Calculated properties

When TaNbCu3Al3 (P4mm) (+1.5% biaxial strain in the (001) plane) is calculated with PET-OMAD-S (machine-learned potential), the atomic volume is 15 A^3/atom. When NbWAu2 (Pmmm) (on the lattice of NbWIr2) is calculated with SCAN, the average DOS within approximately ±0.2 eV of the Fermi level is 0.799 states/eV per atom and the average Fermi velocity is 4.051 10⁵ m/s. When TaVPd2Al2 (P-4m2) is calculated with PBEsol, the Voigt–Reuss–Hill shear modulus is 59.93 GPa, the E_VRH is 159.3 GPa, the C11 is 245.2 GPa, the C12 is 96.25 GPa, the C13 is 124.7 GPa and the C33 is 217.7 GPa. When Sr2SiGeO6 (P21) is calculated with MS0, the effective mass of electrons is 0.46 m_0. We ran HSE06 on RhAl2 (Cmcm) and found that its atomic volume is 14 A^3/atom. We ran HSE06 on YNiHgGe2 (I-4m2) and found that its formation energy per atom is -0.4 eV per atom. We ran Stillinger-Weber (force field) on ordered ZnS0.5Te0.5 (P3m1) (+1.2% biaxial strain in the (11-20) plane) (remark: without LO-TO splitting) and found that its highest phonon wavenumber at q = 0 (without LO–TO splitting) is 431 cm-1. When Ga2AlP3 (I-4m2) (+1% biaxial strain in the (001) plane) is calculated with rSCAN, the computed VBM–CBM gap is 1.8 eV.